[PET-OMat-S (machine-learned potential)] monoclinic LaAsP₂ in C2/m: atomic volume = 22 Å³/atom
[r2SCAN meta-GGA] cubic cesium silver indium bromide (remark: doubtful: it includes the strain energy of another functional's geometry): formation energy = -1.5 eV/atom
[PBE+D3(BJ)] trigonal AsSbCl₃I₃ in P3: ε(0) = 13
[DFT (PBE)] trigonal InBN₂ in P3m1 (remark: doubtful): mean electronic dielectric constant ε∞ = 8.311, directionally averaged long-wavelength refractive index = 2.883
[DFT-LDA] IrNiCuAl3 in Cmcm (remark: doubtful: it includes the strain energy of another functional's geometry): formation energy = -0.4 eV/atom
[r2SCAN meta-GGA] tetragonal nickel disilicide (NiSi₂) in I4/mmm: formation energy = 0.1 eV/atom; vs experiment: NiSi2 (Fm-3m): formation enthalpy -94.2 kJ/mol (298 K)
[DFT (PBE)] tetragonal In₄SbAs₂P in P4̄2m: lowest zone-centre optic mode frequency (negative when imaginary) = 48.11 1/cm
[r2SCAN meta-GGA] monoclinic ordered Sn₀.₆Ge₀.₁Si₀.₃ in Cm: a-axis lattice constant = 22.51 Å, cell length b = 4.327 Å, unit cell dimension c = 6.142 Å, mass density = 5.006 g/cm³, average nearest-neighbor distance = 2.569 Å, angle β between the conventional lattice vectors a and c = 105.5 degrees